First-principles data

LAK on r2SCAN geometries run on a-In–Ga–Zn–O with cation ratio In:Ga:Zn = 1:1:4, O atom (bonded to 3 Zn; 3.73 Å from the defect) at an O vacancy holding one H (charge -1; as H on metal; the missing O was bonded to 4 Zn; nearest metals Zn at 1.1 Å, Zn at 1.6 Å, Zn at 2.2 Å, Zn at 3.2 Å and Zn at 3.3 Å) (remark: such values missed their lab check; a learned potential made the glass; metals trap two of the electrons, and in HSE06 such forms are almost never as stable as charge +1; includes a lasting rearrangement of the glass) finished: NQCC C_Q for ¹⁷O = 3.94 MHz
DD-PBE0 on HSE06 geometries run on zinc-blende SiGe (F-43m), interstitial H next to interstitial O, an ordered alloy, charge 0, spin 1/2, about Cs symmetry, nucleus: O with 1 Si at 1.63 Å and 1 Ge at 1.85 Å, part of the defect, 2.6 Å from the atom with the most spin (remark: this charge is never the stable one) finished: isotropic ¹⁷O hyperfine constant A_iso = -75.5 MHz, ¹⁷O anisotropic HFCC A_aniso (A∥ = A_iso + 2A_aniso) = -2.90 MHz, net unpaired spin inside the atomic Voronoi polyhedron = 0.044 electrons
DFT-r2SCAN run on amorphous InGaO_x (In/Ga = 3/1), O atom (bonded to 4 In; 3.10 Å from the defect) at interstitial H (charge -1; as H on metal; nearest metals Ga at 1.5 Å, Ga at 3.0 Å, In at 3.0 Å, Ga at 3.1 Å and Ga at 3.2 Å) (remark: not checked against measurements; a learned potential made the glass; usually not the lowest form at this charge; without the cell's charged background, about 0.2 eV higher per unit of positive charge; with the core hole its sign may differ) finished: O 1s binding energy shift without final-state effects, relative to the O average in the defect-free film = 0.39 eV, O 1s binding energy shift in the initial-state approximation, relative to the same atom without the defect = 0.02 eV
DFT-r2SCAN run on amorphous In-Ga-Zn oxide (In:Ga:Zn = 3:2:1), O atom (bonded to 2 Ga and 1 Zn; 3.27 Å from the defect) at an O vacancy (charge 0; the missing O was bonded to 2 In, 1 Ga and 1 Zn; nearest metals Zn at 1.7 Å, Ga at 1.7 Å, In at 2.6 Å, In at 3.0 Å and In at 3.7 Å) (remark: not checked against measurements; a learned potential made the glass; with the core hole its sign may differ) finished: O 1s binding energy shift without final-state effects, relative to the O average in the defect-free film = 0.08 eV, O 1s binding energy shift in the initial-state approximation, relative to the same atom without the defect = -0.08 eV
r2SCAN+rVV10 run on Lu-doped tetragonal (P42/nmc) Hf0.5Zr0.5O2 with Lu on 6.25% of cation sites and compensating vacancies on 1.56% of O sites, clamped to the polar phase's (111) plane at -2% biaxial strain, in its own lowest orientation, one quasi-random Hf15Zr15Lu2O63 cell (remark: not checked against measurements; the tetragonal cell is distorted, and is tetragonal only on average) finished: shortest pseudocubic lattice parameter = 5.075 Å, b_pc (a_pc ≤ b_pc ≤ c_pc) = 5.076 Å, largest of the three pseudocubic cell lengths = 5.187 Å
LAK on r2SCAN geometries run on a-In–Ga–Zn–O with cation ratio In:Ga:Zn = 1:4:1, O atom (bonded to 2 In and 1 Ga; 3.43 Å from the defect) at interstitial H (charge +1; as a hydroxyl; nearest metals Ga at 2.4 Å, Ga at 2.5 Å, Ga at 2.6 Å, Ga at 2.6 Å and In at 2.7 Å) (remark: such values missed their lab check; a learned potential made the glass; the sign means little, as η is near 1) finished: NQCC C_Q for ¹⁷O = -3.87 MHz
RPBE on rescaled r2SCAN geometries run on NiSi2 (Fm-3m), free-standing 1.71 nm thick (110) film, 9 atomic layers, 300 K, current along [001] (remark: not checked against measurements) finished: ballistic conductance per unit width at E − E_F = -0.2 eV = 9.44 G₀/nm, ballistic conductance per unit width at E − E_F = -0.1 eV = 10.7 G₀/nm, ballistic conductance per unit width at E − E_F = +0.1 eV = 12.7 G₀/nm, ballistic conductance per unit width at E − E_F = +0.2 eV = 13.3 G₀/nm
r2SCAN+rVV10 run on amorphous Si3N4 with 4.3 NH2 and 4.3 NH per nm², reaction C3H4F3S* → C3H3F3 + S* + H* at a full inhibitor layer of CF3C2H4SH (bound by CF3C2H4SH + NH2* → C3H4SF3* + NH3; 3.4 per nm²), 1.16 nm² cell (remark: one patch of a glass that a learned potential made; the slab has a lower form) finished: partial charge of the reacting N atom at the transition state from Bader analysis = -1.80 e, partial charge of the reacting S atom at the transition state from Bader analysis = -1.09 e, partial charge of the reacting H atom at the transition state from Bader analysis = 0.45 e
r2SCAN+rVV10 run on adsorbate-free Si(001)-(2×1) strained biaxially by +1.5% in the surface plane, reaction P (adatom) + Si (top layer) → P (top layer) + Si (adatom) (incorporation of an adatom), 2.44 nm² cell (remark: not checked against measurements) finished: E_incorp (negative if energetically favourable) = -0.34 eV
PW6B95-D3(BJ)//ωB97X-D3(BJ) run on reactant complex of the gas-phase abstraction Pt(MeCp)(CH3)3 + CH3 → Pt(MeCp)(CH2)(CH3)2 + CH4, doublet (remark: not checked against measurements) finished: H − H(separated reactants) at 298 K = -4.6 kJ/mol
PBE0-D3(BJ)/SMD//B3LYP-D4 with 12 explicit outer waters run on the aqueous equilibrium [Sn(OH)4(H2O)2] + C2H5NO2 ⇌ [Sn(C2H4NO2)(OH)3(H2O)] + 2 H2O, ligand, in any protonation state: glycinate (remark: not checked against measurements, and ωB97M-V/SMD's mean absolute error on binding constants is 1.8 log units) finished: log10(K_eq) at T = 25 °C = 4.4
rev-vdW-DF2 run on H2 adsorbed on Ir(111), with a quarter layer of O in fcc hollows (2×2), coverage 0.98 per nm², reacted: split into 2 × H (on Ir), 1 H-H bond opened finished: shortest bond from adsorbate H to surface Ir = 1.60 Å
ωB97M-V//ωB97X-D3(BJ) run on gas-phase EI fragmentation pathway C2F5COF + e⁻ → [CF2CFO]⁺ + CF3 + 2e⁻, parent molecule: pentafluoropropionyl fluoride finished: thermochemical onset at 0 K = 13.13 eV
LAK on r2SCAN geometries run on a-In–Ga–Zn–O with cation ratio In:Ga:Zn = 1:2:1, Ga atom (bonded to 4 O; 3.60 Å from the defect) at an O vacancy (charge +2; the missing O was bonded to 1 In, 1 Ga and 1 Zn; nearest metals Zn at 2.1 Å, Ga at 2.7 Å, In at 2.9 Å, Zn at 3.4 Å and Ga at 3.5 Å) (remark: such values missed their lab check; a learned potential made the glass; includes a lasting rearrangement of the glass) finished: ⁷¹Ga QCC (C_Q) = 22.8 MHz
ωB97M-V//ωB97X-D3(BJ) run on gaseous ZrCl3(NH3), name: amminetrichlorozirconium (remark: not checked against measurements) finished: electron affinity E(optimized neutral) − E(optimized anion) = 0.93 eV
DFT-r2SCAN run on amorphous In-Zn oxide (In:Zn = 1:2), In atom (bonded to 6 O; 3.80 Å from the defect) at an O vacancy (charge +2; the missing O was bonded to 4 In; nearest metals In at 2.1 Å, In at 2.2 Å, In at 2.4 Å, In at 2.8 Å and Zn at 3.0 Å) (remark: not checked against measurements; a learned potential made the glass; includes a lasting rearrangement of the glass; without the cell's charged background, about 0.2 eV higher per unit of positive charge; with the core hole its sign may differ) finished: In 1s binding energy shift without final-state effects, relative to the In average in the defect-free film = -0.01 eV, In 1s binding energy shift in the initial-state approximation, relative to the same atom without the defect = 0.05 eV
r2SCAN with a full core hole run on low-density a-InGaZnO4 (ρ = 4.75 g/cm³), O atom (neighbours Ga at 1.86 Å (which has 4 O), Ga at 1.86 Å (4 O), Zn at 2.03 Å (4 O)), defect-free, quenched sample 3, 1 eV broadening, energy scale calibrated to ZnO's measured peak (remark: not checked against measurements; a learned potential made the glass) finished: absolute height of the 1st of 2 peaks in the oxygen K-edge absorption spectrum = 1.22 Mb, oxygen K-edge photoabsorption cross section at peak 2 of 2 = 0.48 Mb
PBE0-D3(BJ)//ωB97X-D3(BJ) run on gas-phase dissociative electron attachment e⁻ + Hf(NEtMe) → Hf + NEtMe⁻ (remark: not checked against measurements; an atom's spin-orbit lowering may be too small) finished: thermochemical onset at 0 K = 3.35 eV
transition-state theory on r2SCAN+rVV10 run on bare (111) face of platinum, tetrakis(dimethylamido)hafnium adsorbed on a full inhibitor layer of ethanol (bound by EtOH → C2H5O* + ½ H2; 4.2 per nm²), less one molecule per cell,, 1.67 nm² cell (remark: not checked against measurements; with estimated vibrations) finished: k_B T² d ln k_des/dT for molecular desorption at 250 °C = 1.58 eV, log10 of the prefactor of molecular desorption in s⁻¹ at 250 °C = 23.0, log10(k_des/s⁻¹) for molecular desorption at 150 °C = 4.1, log10(k_des/s⁻¹) for molecular desorption at 250 °C = 7.7, log10(k_des/s⁻¹) for molecular desorption at 350 °C = 10.2
scalar-relativistic MP2 run on an isolated pair of neutral Cr and Ni atoms, lowest electronic state found, relative to the separate atoms (remark: not checked against measurements; less sure, as one determinant describes the pair poorly; far from CCSD(T), as second order isn't enough) finished: pair interaction energy at an interatomic distance of 1.3 Å = 9.904 eV
transition-state theory on optB88-vdW//r2SCAN+rVV10 (no better than guessing on published processes) run on bare C54-TiSi2(001) versus amorphous SiO2 with 4.1 OH per nm², initial uptake of MoO2Br2 with no inhibitor, precursor at 10 Pa (remark: r2SCAN+rVV10 missed its lab check on sticking probabilities; first steps on ideal surfaces, not a film's selectivity; one patch of a glass that a learned potential made; the limits are for a further step that takes 1 s or no time; the slab has a lower form; this approach missed its lab check on selectivity; uptake on TiSi2(001) may be too high) finished: lower limit of the base-10 logarithm of the rate of uptake on TiSi2(001) relative to that on SiO2 at 250 °C = 2.3, lower limit of the base-10 logarithm of the rate of uptake on TiSi2(001) relative to that on SiO2 at 400 °C = 2.9, lower limit of the base-10 logarithm of the rate of uptake on TiSi2(001) relative to that on SiO2 at 550 °C = 3.2, upper bound on log10(r_TiSi2(001)/r_SiO2) at 250 °C = 5.2, upper bound on log10(r_TiSi2(001)/r_SiO2) at 400 °C = 5.1, upper bound on log10(r_TiSi2(001)/r_SiO2) at 550 °C = 5.1
scalar-relativistic LDA run on an isolated pair of neutral O and Nb atoms, lowest electronic state found, relative to the separate atoms (remark: not checked against measurements) finished: pair interaction energy at an interatomic distance of 0.15 Å = 10758.1 eV, pair interaction energy at an interatomic distance of 0.2 Å = 6323.1 eV, pair interaction energy at an interatomic distance of 0.25 Å = 3991.3 eV, pair interaction energy at an interatomic distance of 0.3 Å = 2613.6 eV, pair interaction energy at an interatomic distance of 0.35 Å = 1773.6 eV, pair interaction energy at an interatomic distance of 0.4 Å = 1246.2 eV
LAK + defect scattering theory run on cobalt disilicide (Fm-3m), aluminum on the cobalt site (remark: not checked against measurements) finished: dilute-limit defect resistivity per at.% = 5.03 μΩ cm per at.%
ωB97M-V//r2SCAN+rVV10 run on HfO2(001) (monoclinic phase, bare surface), etch step *HfCl + HCl(g) → *HfCl-Cl + H (on 1 O) (HCl splitting its H-Cl bond; once the site has reacted with 1 HCl), 1.06 nm² cell (remark: not checked against measurements; other bonds change too; the surface is metastable, as it has a lower form) finished: relative energy of the most energetically favourable product found for the same dissociation (separated reactants taken as zero, bonding possibly unlike that in the equation) = -1.57 eV